According to HISS, the (100) facet of K2HgGeSe4 (space group No. 121) (7.9 Å film) has a calculated lowest direct band-gap energy E_dir of 3.424 eV.
At the hybrid DFT (HSE06) level, the (010) facet of Cd5S3SeTe (space group No. 44) (8.5 Å film) shows a calculated lowest direct band-gap energy E_dir of 1.822 eV.